Calculated properties

At the RPBE//r2SCAN+rVV10 level, the reaction Zr-O-H* + Ti(OMe)4 → Zr-O-Ti(OMe)3* + MeOH (next cycle's ligand exchange; following O-H* + ZrCl4 → O-ZrCl3* + HCl and then O-ZrCl3* + H2O → O-ZrCl2(OH)* + HCl and then O-ZrCl2(OH)* + H2O → O-ZrCl(OH)2* + HCl and then O-ZrCl(OH)2* + H2O → O-Zr(OH)3* + HCl; the grafted Zr is bonded to one O and one OH of the surface) on (101) surface of α-cristobalite SiO2 with 4.9 Q³ silanols per nm² (in-plane supercell area of 1.63 nm²) (remark: r2SCAN+rVV10 missed its lab check on barriers) shows an activation barrier (from the adsorbed state) of 0.66 eV, a transition-state energy (relative to the separated reactants) of 0.21 eV, a reverse barrier (from the adsorbed products) of 0.66 eV and an overall barrier (largest rise from any state to a later one, desorption included) of 0.66 eV.